Computed values

Within WC, Au at the Ag position (next to 10 Ag and 2 As) in Ag8As (I4/mmm) (site fraction 1/24) (remark: doubtful: it includes the strain energy of another functional's geometry) is found to have a substitution energy of -0.1 eV.
Within PBEsol, Fe at the Mo position in W2MoAl (Ama2) (site fraction 1/8) is found to have a substitution energy of 0.8 eV.
P at the O position (next to 2 Mg and 4 Zn) in Mg2ZnO3 (I4/mmm) (site fraction 1/15) was studied in r2SCAN, where its substitution energy equals 7.5 eV.
Cu at the Pd position (next to 4 Co, 5 Ni and 3 Pd) in Co2Pd3Ni3 (Cm) (site fraction 1/9) was studied in r2SCAN, where its substitution energy equals 0.1 eV.
Zn substituting for Au in PdAuAgCu (P4mm) (1 in 8) was studied in HSE06 (remark: doubtful: it includes the strain energy of another functional's geometry), where its substitution energy equals -0.1 eV.
Within r2SCAN, Zn at the Au position in La6AuGa (C2/m) (site fraction 1/4) is found to have a substitution energy of 0.9 eV.
Within vdW-DF3-opt1, B at the C position in Si3CGe2 (C2221) (site fraction 1/4) (remark: doubtful: it includes the strain energy of another functional's geometry) is found to have a substitution energy of 0.0 eV.
Within r2SCAN+rVV10, Zn at the Au position (8-fold site) in Sr3Au9Ag2 (C2/m) (site fraction 1/18) (remark: doubtful: it includes the strain energy of another functional's geometry) is found to have a substitution energy of -0.1 eV.
In substituting for Cd in Cd3Zn4Se7 (R3) (1 in 6) was studied in SevenNet-l3i5 (machine-learned potential), where its substitution energy equals 0.1 eV.
Ag substituting for Rh in Ru2RhAl3 (P4/mmm) (1 in 4) was studied in r2SCAN, where its substitution energy equals 1.8 eV.
Within r2SCAN+rVV10+SOC, Hg substituting for Ga in Ti3Pt2Ga (P4/mmm) (1 in 4) (remark: doubtful: it includes the strain energy of another functional's geometry) is found to have a substitution energy of 0.9 eV.
Within r2SCAN+rVV10, Cr at the Mg position in CaIrO3-type MgSiO3 (site fraction 1/12) (remark: doubtful: it includes the strain energy of another functional's geometry) is found to have a substitution energy of 3.2 eV.
Within PBEsol+D3(BJ), Ag at the Cu position in Na5CuO2S (P4/mmm) (site fraction 1/4) (remark: doubtful: it includes the strain energy of another functional's geometry) is found to have a substitution energy of 0.7 eV.
Within r2SCAN+SOC, Pb substituting for Si in CaAl2Si2 (P63/mmc) (1 in 12) is found to have a substitution energy of 0.7 eV.
S at the As position (next to 1 Al and 3 Ga) in Ga2Al2N3As (P1) (site fraction 1/4) was studied in MACE-MPA-0 (machine-learned potential), where its substitution energy equals -1.1 eV.
I at the Te position (site 1 of 2) in mitrofanovite Pt3Te4 (site fraction 1/16) was studied in r2SCAN, where its substitution energy equals 0.6 eV.